TiFrPo₂ (C2/c, No. 15) by r2SCAN+rVV10 -> n-type DOS effective mass 5.1 m₀, electron effective density of states (Nc) at 300 K 2.9e+20 per cm³, energy difference from the first conduction band to the next with the same spin 0.29 eV, hole mass 9.5 m₀, hole DOS effective mass 14 m₀, valence-band effective DOS at 300 K 1.3e+21 per cm³
CsRbBeI4 (P21/m) by r2SCAN+rVV10 -> n-type DOS effective mass 0.36 m₀, electron effective density of states (Nc) at 300 K 5.5e+18 per cm³, energy separation between the two lowest conduction bands 0.19 eV, hole mass 1.2 m₀, hole DOS effective mass 4.5 m₀, valence-band effective DOS at 300 K 2.4e+20 per cm³
Rb2OsO2Cl4 (I4/mmm) by r2SCAN+rVV10 -> n-type DOS effective mass 13 m₀, electron effective density of states (Nc) at 300 K 1.1e+21 per cm³, energy separation between the two lowest conduction bands 0.00 eV, hole mass 2.4 m₀, hole DOS effective mass 5.7 m₀, valence-band effective DOS at 300 K 3.5e+20 per cm³
PuNpK₂O₆ (Fm3̄m, No. 225) by r²SCAN -> n-type DOS effective mass 4.4 m₀, electron effective density of states (Nc) at 300 K 2.3e+20 per cm³, energy difference from the first conduction band to the next with the same spin 0.03 eV, hole mass 28 m₀, hole DOS effective mass 15 m₀, valence-band effective DOS at 300 K 1.4e+21 per cm³
TaRuZnO₆ (P4₂nm, No. 102) by r²SCAN -> n-type DOS effective mass 1.8 m₀, electron effective density of states (Nc) at 300 K 6e+19 per cm³, energy difference from the first conduction band to the next with the same spin 0.37 eV, hole mass 2.4 m₀, hole DOS effective mass 7.3 m₀, valence-band effective DOS at 300 K 4.9e+20 per cm³
Sc₂YNa₃Te₆ (C2/m, No. 12) by r2SCAN+rVV10 -> n-type DOS effective mass 1.6 m₀, electron effective density of states (Nc) at 300 K 5e+19 per cm³, energy separation between the two lowest conduction bands 0.18 eV, hole mass 0.46 m₀, hole DOS effective mass 0.95 m₀, valence-band effective DOS at 300 K 2.3e+19 per cm³
TiK₂F₆ (Fm3̄m, No. 225) by r²SCAN -> n-type DOS effective mass 38 m₀, electron effective density of states (Nc) at 300 K 6e+21 per cm³, energy separation between the two lowest conduction bands 0.00 eV, hole mass 7.0 m₀, hole DOS effective mass 21 m₀, valence-band effective DOS at 300 K 2.4e+21 per cm³
LiWMoO₁₁P₂ (Cm, No. 8) by r2SCAN+U -> n-type DOS effective mass 6.5 m₀, electron effective density of states (Nc) at 300 K 4.2e+20 per cm³, energy difference from the first conduction band to the next with the same spin 0.06 eV, hole mass 3.3 m₀, hole DOS effective mass 4.7 m₀, valence-band effective DOS at 300 K 2.6e+20 per cm³
LaCrF6 (R-3m) by r2SCAN+U -> n-type DOS effective mass 21 m₀, electron effective density of states (Nc) at 300 K 2.4e+21 per cm³, energy difference from the first conduction band to the next with the same spin 0.00 eV, energy of the opposite-spin conduction band minimum above the CBM 0.05 eV, hole mass 19 m₀, hole DOS effective mass 19 m₀
Y3AgSiSe7 (P63) by r²SCAN -> n-type DOS effective mass 1.4 m₀, electron effective density of states (Nc) at 300 K 4.2e+19 per cm³, energy separation between the two lowest conduction bands 0.39 eV, hole mass 0.98 m₀, hole DOS effective mass 1.7 m₀, valence-band effective DOS at 300 K 5.5e+19 per cm³
Ag₂NiB₂O₆ (C2/m, No. 12) by r2SCAN+U -> n-type DOS effective mass 4.4 m₀, electron effective density of states (Nc) at 300 K 2.3e+20 per cm³, energy difference from the first conduction band to the next with the same spin 0.06 eV, hole mass 1.9 m₀, hole DOS effective mass 2.5 m₀, valence-band effective DOS at 300 K 9.8e+19 per cm³
ordered MoTe₁.₅S₀.₅ (P3m1, No. 156) by r2SCAN+rVV10 -> n-type DOS effective mass 2.1 m₀, electron effective density of states (Nc) at 300 K 7.8e+19 per cm³, energy separation between the two lowest conduction bands 0.80 eV, hole mass 1.2 m₀, hole DOS effective mass 1.8 m₀, valence-band effective DOS at 300 K 6.2e+19 per cm³